First-principles data

compound, symmetry, case, functional, remark, result
"Pr-substituted Pbca Hf0.5Zr0.5O2 (antipolar orthorhombic), Pr/(all cations) = 6.25%, compensating O vacancy site fraction = 1.56%", -, "stress-free, one quasi-random Hf15Zr15Pr2O63 cell", HSE06 on r²SCAN+rVV10 geometries, not checked against measurements; 4f levels left out, calculated band gap (counting any defect levels) 5.07 eV
wurtzite GaN, P63mc, "Be on Ga's site next to Fe on Ga's site, in its lowest form at each charge", DD-r²SCAN, its two charges lie on unlike sites or axes; not checked against measurements, acceptor level (-/0) above E_v 0.86 eV; pressure coefficient of ε(0/-1) − E_V -14 meV/GPa; ∂(E_CBM − ε(0/-1))/∂P 52 meV/GPa
"indium zinc oxide (amorphous, 5 In per 1 Zn)", -, "O atom (bonded to 4 In at 2.13 to 2.23 Å), defect-free, quenched sample 5", LAK on r²SCAN geometries, such values missed their lab check; a learned potential made the glass, ¹⁷O quadrupole coupling C_Q (eQV_zz/h) 1.94 MHz
aluminum nitride AlN, -, "sulfur–silicon defect pair (S_N–Si_Al), in its lowest form at each charge", r²SCAN, not checked against measurements, "lowest principal elastic dipole moment at charge +1 and E_F = E_v (positive sign: defect expands the lattice) 9.2 eV; P_2 (principal elastic dipole components ordered P_1 ≤ P_2 ≤ P_3, positive = expansive), q = +1, E_F = E_VBM 11.2 eV; maximum principal elastic dipole, charge +1, E_F − E_VBM = 0 (positive for expansion) 22.2 eV"
"indium zinc oxide (amorphous, 2 In per 1 Zn)", -, "O atom (bonded to 3 In at 2.06 to 2.13 Å), defect-free, quenched sample 3", r²SCAN with semicore states, such values missed their lab check; a learned potential made the glass, ¹⁷O quadrupole coupling C_Q (eQV_zz/h) 5.53 MHz
gallium arsenide GaAs, -, "tin–vacancy defect pair (Sn_Ga–V_Ga), charge 0, spin 1, about Cs symmetry, nucleus: As with 4 Ga at 2.45 to 2.48 Å, 4.1 Å from the atom with the most spin, mean of 2 alike", HSE06, probably depends on the cell's size; the isotropic part lacks core polarization; in a test radical the isotropic part was over 25% off the all-electron value, ⁷⁵As isotropic hyperfine coupling constant a_iso 7.45 MHz; ⁷⁵As anisotropic hyperfine constant b (A∥ = a + 2b) 9.43 MHz
dissociation of adsorbed SiH2I into adsorbed SiH2 and I on the Si/Ti-terminated Ti5Si3(0001) surface, -, -, optB88-vdW//rev-vdW-DF2, not checked against measurements; the program warned about an electronic state, ΔE_rxn (species adsorbed separately) -1.04 eV
gas-phase addition reaction of OsO4 with BCl3 giving OsO3(BCl2O)Cl, -, -, ωB97M-V//ωB97X-D3(BJ), not checked against measurements, ΔH of reaction at 298 K 27.1 kJ/mol; molar Gibbs energy change on reaction at 100 °C and a pressure of 1 bar 80.3 kJ/mol; molar Gibbs energy change on reaction at 200 °C and a pressure of 1 bar 95.6 kJ/mol; molar Gibbs energy change on reaction at 300 °C and a pressure of 1 bar 110.9 kJ/mol; molar Gibbs energy change on reaction at 400 °C and a pressure of 1 bar 126.1 kJ/mol